Calculated properties

indium antimonide, point defect Fᵢ
functional: HSE06
remark: an unsure finite-size correction; a lower state may be missing; spin-orbit coupling matters here, and is left out; a charge may not be stable; this method missed its lab check
(-/+) defect level above the top of the valence band: 0.05 eV
(-/+) defect level below the bottom of the conduction band: 0.31 eV

gas-phase reaction WFCl5 → WFCl4 + Cl
functional: a collision-limit estimate on ωB97M(2)//PBE0-D3(BJ)
remark: not checked against measurements
log10 of the upper limit to the high-pressure-limit rate constant (s⁻¹) at 200 °C: -6.2
log10 of the upper limit to the high-pressure-limit rate constant (s⁻¹) at 300 °C: -2.1
log10 of the upper limit to the high-pressure-limit rate constant (s⁻¹) at 400 °C: 0.8

bare W(110), tricarbonyl(trimethylenemethane)ruthenium adsorbed on a full inhibitor layer of acetylacetone (enol) (bound by Hacac → C5H7O2* + ½ H2; 2.7 per nm²), less one molecule per cell,, 1.48 nm² cell
functional: r²SCAN+rVV10
remark: not checked against measurements
molecular adsorption energy (negative if bound): -4.81 eV

gas-phase dissociation SiMe3(OPh) → SiMe3 + OPh
functional: r²SCAN-D4//ωB97X-D3(BJ)
remark: not checked against measurements
0 K bond dissociation energy: 4.03 eV

Si-rich a-SiN:H with 13 at.% H (Si₅₂N₅₆H₁₆ model), reaction Si-N + NH3 → Si-NH2 + H-N of one molecule with one Si-N bond, lowest found in a search over such bonds
functional: PBE0-D3(BJ) on r²SCAN+rVV10 geometries
remark: barely checked against measurements; the glass is a bond-switching model; probably about 0.2 eV too low, to judge by coupled cluster on molecules
saddle-point energy (isolated molecule + pristine glass taken as zero): -0.05 eV

amorphous In-Ga-Zn oxide (In:Ga:Zn = 2:1:3), Zn atom (bonded to 4 O at 1.84 to 2.10 Å), defect-free, quenched sample 2
functional: r²SCAN with semicore states
remark: such values missed their lab check; a learned potential made the glass
nuclear quadrupole coupling constant C_Q of ⁶⁷Zn: -32.8 MHz

B at the (21-31) twin boundary in hcp Ru, interstitial, 3.21 solute atoms per nm²
functional: LAK + Landauer transport
remark: the same calculation in r2SCAN missed its lab check on pure metals' clean boundaries; may not be converged
increase in resistance-area product over the clean boundary: -0.029 fΩ m²
Sharvin-corrected specific resistance: 0.749 fΩ m²
R̄: 53.2 %
G/A (Landauer): 0.7102 ×10¹⁵ S/m²

OH-terminated α-cristobalite SiO₂(101) (4.9 single silanols/nm²), etch step (*O)Si(OH)3 + H2O(g) + H2O(g) → *OH + H2O(g) + Si(OH)4(g) (H2O breaking the last Si-O back bond, with a second H2O as the proton's relay; once the site has reacted with 2 H2O), 1.63 nm² cell
functional: HSE06-D3(BJ)//r²SCAN+rVV10
remark: r2SCAN+rVV10 missed its lab check on barriers; a higher saddle may lie on the way; the saddle covers only a later part of the step
reaction barrier with respect to the adsorbed reactant: 2.56 eV
TS energy relative to separated reactants: 1.11 eV